[DFT-HSE06] Sc5In3N8 in Cmmm, neutral Sc-on-In antisite (site 3 of 3), 32-atom cell, from the pure elements (remark: doubtful: it includes the strain energy of another functional's geometry): E_form = -4.86 eV
[PET-OMat-S (machine-learned potential)] CdPb₂S₃ in P3̄m1, neutral Cd on the Pb site (Cd_Pb), 24-atom cell, μi = μi(pure element): E_form = 0.27 eV
[DFT-HSE06] AuPt₂Sc₃ in P4/mmm, neutral Sc on the Pt site (Sc_Pt), 24-atom cell, μi = μi(pure element) (remark: doubtful: it includes the strain energy of another functional's geometry): E_form = 2.94 eV
[DFT-HSE06] Pt₂Rh₅ in I4/mmm, neutral vacancy on the Rh sublattice (V_Rh) (site 3 of 3), Rh-rich environment, 35 atoms per supercell (remark: doubtful: it includes the strain energy of another functional's geometry): E_form = 2.05 eV
[DFT-PBEsol] La₄SbN₂ in P2₁/m, neutral vacancy on the La sublattice (V_La) (16-fold site), 28-atom cell, μi = μi(pure element): E_form = 2.20 eV
[DFT-HSE06] CdZn2STe2 in C222, neutral Cd-on-Zn antisite, 24-atom cell, from the pure elements (remark: doubtful: it includes the strain energy of another functional's geometry): E_form = 0.02 eV
[DFT-PBEsol] Al₄NiIrRu₂ in R3̄m, neutral Ir on the Al site (Ir_Al) (8-fold site), 32-atom cell, μi = μi(pure element): E_form = 2.70 eV
[DFT-r2SCAN] MgNiZn11 in P-1, neutral Zn vacancy (next to 2 Mg, 1 Ni and 9 Zn), 26-atom cell, from the pure elements: E_form = 0.41 eV